Computed values

At the RPBE + harmonic transition-state theory on rescaled rev-vdW-DF2 geometries and vibrations level, outward S diffusion at stepped Ru(10-15) (initial state: most stable subsurface site down to 2.15 Å, final state: most stable surface site, 1.0 S atoms nm⁻²) (remark: not checked against measurements; a host atom moved far off its site; metastable, as a structure with a displaced host atom lies lower; the saddle leads to a state with a displaced host atom) shows a log10 of the rate coefficient in 1/s at 200 °C of 6.8, a log10 of the rate coefficient in 1/s at 300 °C of 7.9 and a log10 of the rate coefficient in 1/s at 400 °C of 8.6. At the HSE06-D3(BJ)//r²SCAN+rVV10 level, the reaction O-Cu(hfac)* + H2 → O-CuH* + Hhfac (co-reactant's ligand exchange; following O-H* + Cu(hfac)2 → O-Cu(hfac)* + Hhfac; the grafted Cu is bonded to one O of the surface) on α-cristobalite SiO2(101) with 4.9 single silanols per nm² (1.63 nm² cell) (remark: not checked against measurements) shows an E_ads of the unreacted molecule (negative = bound) of -0.20 eV, a reaction energy after desorption of the gaseous product, relative to the separated reactants of 1.36 eV, a reaction energy ΔE, separated reactants → adsorbed products (before desorption) of 0.86 eV and a desorption energy of the volatile product of 0.51 eV. At the PBEsol on r²SCAN geometries level, Sn_Ru in a-Ru70Ta30 (site-averaged) (remark: not checked against measurements; a learned potential made the glass; other atoms move most in some hops; sites were chosen for an easy hop of the host's atom) shows an activation barrier for a jump into an adjacent vacant Ru site of 0.16 eV. At the r2SCAN level, N_O–Zn_Al in corundum (alumina) (lowest-energy structure taken separately for each charge) (remark: the pair may not be bound; not checked against measurements) shows a lowest principal value of the elastic dipole tensor for q = -2, EF = E_VBM (positive = expansive) of 3.5 eV, an intermediate principal component of the defect elastic dipole in charge state -2, Fermi energy at the valence-band maximum, positive for a defect that expands the host of 22.0 eV and a largest elastic dipole eigenvalue at charge -2, Fermi energy at the valence-band maximum (positive if the lattice expands) of 23.5 eV. At the r²SCAN + Landauer transport level, Mn at the Σ7 (321)[-111] symmetric tilt grain boundary in bcc Mo (substituting for Mo, 1.08 solute atoms per nm²) (remark: this method missed its lab check on pure metals' clean boundaries; the functionals differ widely on the added resistance; what a magnetic solute adds depends strongly on the functional; the functionals differ on the solute's moment; may not be converged) shows a ΔRA relative to the clean boundary of 0.070 fΩ m², an area-normalized resistance of 0.836 fΩ m², an average probability of electron reflection of 49.9 % and a conductance per area from the Landauer formula of 0.5970 ×10¹⁵ S/m². At the r²SCAN-D4/SMD//B3LYP-D4 with no outer waters and a literature proton hydration energy level, the aqueous half-reaction [Cu(NH3)5(H2O)]³⁺ + e⁻ ⇌ [Cu(NH3)5]²⁺ + H2O (remark: the same calculation in ωB97M-V/SMD missed its lab check; the method's mean absolute error on like measurements is 0.26 V) shows a standard potential E° vs. SHE of 1.60 V. According to rev-vdW-DF2, COOH adsorbed on Rh(111) precovered with 1.3 acac per nm² (1.57 nm² cell, acac: acetylacetonate) (remark: this method missed its lab check on clean surfaces) has a formation energy (gas-phase references: H2O, CH4, H2) of 0.93 eV. According to HSE06 on r²SCAN geometries, an O atom (bonded to 4 In; 2.64 Å from the defect) at interstitial H (charge -1; as H on metal; nearest metals In at 1.7 Å, Ga at 2.4 Å, Ga at 2.9 Å, In at 2.9 Å and In at 3.2 Å) in amorphous mixed oxide of indium, gallium and zinc in the atomic proportions 3:1:1 (remark: such values missed their lab check; a learned potential made the glass; usually not the lowest form at this charge) has a ¹⁷O quadrupolar coupling constant C_Q of -3.00 MHz. At the r2SCAN level, BAs (F-43m) (in hydrostatic tension) shows a d(B–As) of the most stretched bond at mean linear strain ε = 0% of 2.072 angstrom, a d(B–As) of the most stretched bond at mean linear strain ε = 0.8% of 2.089 angstrom, a d(B–As) of the most stretched bond at mean linear strain ε = 2% of 2.114 angstrom, a d(B–As) of the most stretched bond at mean linear strain ε = 4% of 2.155 angstrom, a d(B–As) of the most stretched bond at mean linear strain ε = 6% of 2.197 angstrom and a d(B–As) of the most stretched bond at mean linear strain ε = 8% of 2.238 angstrom. According to r²SCAN+rVV10, an upper-layer-shifted SnSSe/HfSe2 bilayer, 7/12 of the long diagonal from AbC CaB, with SnSSe on top ordered S-Sn-Se from the bottom (bottom-up stacking notation with anions in capitals, lattice-matched by strain, the AbC AbC registry lies at 1/3) (remark: not checked against measurements) has a stacking energy relative to AbC AbC of 21.71 meV per unit cell, a vdW gap d_vdW (atomic plane to atomic plane) of 3.203 angstrom and an electrostatic potential offset between vacuum plateaus (top minus bottom) of 236.2 mV. At the DD-PBE0 on HSE06 geometries level, Pd_Ga in monoclinic gallium oxide (charge 0, spin 1/2, on the Ga site with 6 O at a mean 2.00 Å, about C1 symmetry, nucleus: O with 3 Ga at 1.88 to 2.13 Å and 1 Pd at 2.00 Å, 2.0 Å from the atom with the most spin) shows an isotropic ¹⁷O HFCC of -11.2 MHz, an anisotropic ¹⁷O hyperfine coupling constant b (A∥ = a + 2b) of -2.55 MHz and a site spin magnetisation (Voronoi-cell integration) of 0.009 electrons. At the RPBE on r²SCAN geometries level, vacancy-assisted indium migration in hafnium carbide (Fm-3m, cubic) (substitutional on the C site, paired with V_C) (remark: not checked against measurements; activation energies built on it missed their lab check) shows a 3D migration barrier of 3.41 eV and an E_saddle,max (solute hops) − E_min (solute–vacancy pair) of 2.18 eV. According to HISS, S_Si associated with H near the interface between SiO2 and Si(001), model 3 (located in Si, interface 1 at a distance of 3.7 Å) (remark: one site in one model; shallow levels aren't counted) has a most stable charge state over the full Si bandgap of 1 e. According to rev-vdW-DF2, one Rh atom filling a single Zr vacancy 1.1 Å beneath the Si-terminated (021) facet of ZrSi2 (setting with b > a > c) (remark: this method missed its lab check on pure metals) has a reaction energy ΔE for host + Rh(s) → Rh-substituted host + Zr(s) of 1.06 eV and a segregation energy ΔE_seg referenced to a like site 4.6 Å beneath the surface (negative values favour this site) of -1.39 eV. At the G0W0@r²SCAN + r²SCAN relaxation energies level, vanadium incorporated on the titanium sublattice in PZT 50/50 (R3m, rhombohedral) (remark: less sure for a partly filled d or f shell; the host's gap is unsure; not converged with the cell's size; not checked against measurements) shows an ε(0/+) − Ev of 2.07 eV. At the LAK with a full core hole on r²SCAN geometries level, an O atom (neighbours Ga at 1.97 Å (which has 6 O), In at 2.12 Å (6 O), Ga at 2.16 Å (5 O), In at 2.16 Å (6 O)) in amorphous In-Ga-Zn oxide (In:Ga:Zn = 1:4:1) (defect-free, quenched sample 3, 1 eV broadening, energy scale calibrated to ZnO's measured peak) (remark: such values missed their lab check; a learned potential made the glass) shows a rising-edge energy at 0.25 Mb in the O K-edge absorption spectrum of 532.12 eV, a center of gravity of the O K-edge absorption from 528 to 548 eV of 538.65 eV, an energy of the 1st of 3 peaks in the oxygen K-edge X-ray absorption spectrum of 534.7 eV, an O K-edge XAS peak position (peak 2 of 3) of 539.7 eV and an O K-edge absorption peak energy (3rd of 3 peaks) of 541.8 eV. At the r²SCAN+rVV10 level, a C atom (bonded to 3 H and C; one of 4 alike) of intact adsorbed Si(OEt)4 on bare W(110) (coverage 0.88 per nm²) (remark: partly dissociated, with a bond stretched by over 18%; at best metastable, as a reacted form is lower) shows a C–H bond length of 1.09 angstrom, a C–C bond length of 1.51 angstrom and a z coordinate relative to the highest non-hydrogen atom of the slab without adsorbate of 3.6 angstrom. According to r2SCAN, an In atom (bonded to 4 O; to 5 O without the defect; 2.52 Å from the defect) at an O vacancy (charge +2; the missing O was bonded to 3 In and 1 Ga; nearest metals In at 2.3 Å, Ga at 2.4 Å, In at 2.5 Å, In at 3.2 Å and Ga at 3.5 Å) in indium gallium oxide (amorphous, 2 In per 1 Ga) (remark: such values missed their lab check, which had only other elements; a learned potential made the glass) has a ¹¹⁵In quadrupole coupling C_Q (eQV_zz/h) of -186 MHz and an electric field gradient asymmetry parameter of 0.78. At the PBE0-D3(BJ)/SMD//B3LYP-D4 level, Si–O bond cleavage in the low-k organosilicate cluster model Si(CH3)2(OH)–OSi(OH)3 by F⁻ with NH4⁺ in aqueous solution (associative reaction path, 1 M etchant as a preformed complex, 3 added explicit waters) (remark: this method missed its lab check) shows a Δ‡G at 25 °C (greatest increase from the reactants or any preceding local minimum) of 74.5 kJ/mol and a log10 of the per-bond transition state theory rate in s⁻¹ at 25 °C with 1 M preformed etchant complex of -0.3. At the optB86b-vdW on r²SCAN geometries level, Na_Mo in molybdenum mononitride (Pnma, orthorhombic) (chemical potentials bounded by the elemental phases or spontaneous vacancy formation, competing compounds not considered) (remark: not checked against measurements; the perfect host can distort, which makes this less sure) shows a heat of solution of bulk sodium at the Mo-rich limit of 0.86 eV and a heat of solution of bulk sodium at the N-rich limit of -0.21 eV. At the r²SCAN on r²SCAN+rVV10 geometries level, an unsupported (111) thin film of fluorite-structured CeO2 (Fm-3m) with 6 cation layers (1×2, no adsorbates, 2 La_Ce + 1 V_O / 102 Å², dopants in the outermost cation layer) (remark: the same calculation in r2SCAN+rVV10 missed its lab check) shows a ΔE_seg referenced to the film's central layers (negative if exothermic) of -0.517 eV per La. At the HSE06-D3(BJ)//r²SCAN+rVV10 level, the reaction La* + 3 F* + 3 CH3SH(g) → La vacancy + La(SCH3)3(g) + 3 HF(g) at a top La atom (originally bonded to 9 F) on LaF3(0001) facet (1.33 nm² supercell) (remark: r2SCAN+rVV10 missed its lab check on which materials etch) shows an overall ΔE per removed atom of 8.30 eV. According to r²SCAN-D4/SMD//B3LYP-D4, the aqueous-phase hydrolysis of the Ti-O linkage by water in the TiF3-OTi(OH)3 cluster representing TiO2 (hydrolysis in pure H₂O, 3 explicit waters in addition to the reactants) (remark: this method missed its lab check; the metal has fewer neighbors than in many solids, so may react far more easily than its film; the metal may hold too few waters; ωB97M-V's barriers on metals are below measured ones; forms with a further bridge, which can be much lower, were left out) has a Δ‡G at 25 °C (greatest increase from the reactants or any preceding local minimum) of 47.3 kJ/mol and a decadic logarithm of the Eyring–Polanyi rate per bond in s⁻¹ at 25 °C in neat water of 4.5. At the RPBE level, a 5-atom Ru cluster on TiN(111), with a full layer of NH in the places of the next N (lowest form found, unreacted with the surface) (remark: the same calculation in r2SCAN+rVV10 missed its lab check; the intact adatom is only metastable; a much lower form may have been missed; rests on an intact structure that is metastable against reacting with the surface; an idealized termination) shows an average adatom–adatom binding energy per atom of the cluster, isolated-adatom reference (positive = attractive) of 0.81 eV and a single-atom removal energy, referenced to an isolated adatom on the surface of 1.38 eV. At the r2SCAN level, diffusion of interstitial platinum in tantalum hemicarbide (P-3m1, trigonal) shows a Bader charge of Pt in the lowest-energy configuration of -1.97 e, a m_Pt, lowest-energy state of 0 Bohr magnetons, a relaxation volume in the lowest-energy state of 21.4 Å^3 and a closest Pt-Ta contact in the lowest-energy structure of 2.34 angstrom. At the RPBE-D3(0) on r²SCAN+rVV10 geometries level, a single Se atom on a freestanding 1H-WS2 monolayer with one S vacancy in the top surface (remark: barely checked against measurements) shows an energy of the most stable site referenced to the pristine-sheet adatom of -3.58 eV. At the HSE06 level, an O atom (bonded to 2 Al at 1.88 to 1.93 Å and 1 Ge at 1.89 Å; 3.4 Å from the defect's centre; 1.2 Å into the amorphous Al2O3 from the interface) at a Ge dangling bond (backed by three Ge) with N in place of the Ge (charge 0; 1.1 Å into the Ge from the interface) in a stack of Al2O3 on (001)-oriented Ge (remark: one small model of the interface) shows a ground-state intrinsic atomic orbital (IAO) charge on the oxygen atom of -0.85 e. At the one-shot HSE06 on r²SCAN+rVV10 orbitals and geometries level, a nonpolar o-phase (Pbcn) Hf0.5Zr0.5O2 (101) film with 8 layers of metal ions and vacuum on both sides (indexed using lattice parameters 4.9, 5.7 and 5.2 Å, alternating planes of hafnium and zirconium, uptake of 2 H2O per 41 Å² cell on each face) (remark: this method missed its lab check; it may have no barrier to the lower form; sensitive to the arrangement of H; only metastable; the k-mesh can miss a band edge) shows an IE from the bulk valence band edge (higher-E_vac face) of 7.78 eV and an ionisation energy from the bulk band edge (face with the lower vacuum level) of 7.66 eV. According to r2SCAN, one added water molecule (whole or as two hydroxyls) in amorphous In-Ga oxide (In:Ga = 1:5) (charge 0, as two hydroxyls, with O bonded to Ga at 1.92 Å, In at 2.15 Å, and O bonded to Ga at 1.95 Å, In at 2.18 Å) (remark: a learned potential made the glass) has a harmonic wavenumber of the highest localised defect vibration (host immobilised) of 3738 1/cm and an avg. Bader charge per atom of that O of -1.27 e. At the r²SCAN on HSE06 geometries level, Al_Hf–Sn_Hf in monoclinic hafnium oxide (P21/c, monoclinic) (charge 0, spin 1/2, about C1 symmetry, nucleus: O with 1 Sn at 2.04 Å and 2 Hf at 2.07 to 2.17 Å, 2.77 Å from the atom with the most spin) (remark: a lower, rearranged state exists; in a test radical the isotropic part was over 25% off the all-electron value) shows an isotropic ¹⁷O HFCC of -8.28 MHz and an anisotropic ¹⁷O hyperfine coupling constant b (A∥ = a + 2b) of -8.05 MHz. According to PBEsol on HSE06 geometries, Si on Al's site next to a vacancy of Al in wurtzite AlN (P63mc) (charge 0, spin 1, about C1 symmetry, nucleus: Al with 4 N at 1.86 to 1.92 Å, 5.03 Å from the atom with the most spin) (remark: the isotropic part lacks core polarization) has an isotropic component of the aluminum-27 hyperfine interaction of -11.7 MHz and a ²⁷Al anisotropic hyperfine constant b (A∥ = a + 2b) of 0.56 MHz. According to optB88-vdW//rev-vdW-DF2, the reaction SiHCl3* → SiCl3* + H* on Si-terminated CoSi2(111) precovered with 1.3 iPr-amd per nm² (1.49 nm² cell, iPr-amd: N,N'-diisopropylacetamidinate) (remark: the same calculation in rev-vdW-DF2 missed its lab check on clean surfaces' barriers) has an intrinsic activation energy of the surface step, from the adsorbed reactant of 0.91 eV and a transition-state energy relative to the gas-phase reactant of 0.33 eV.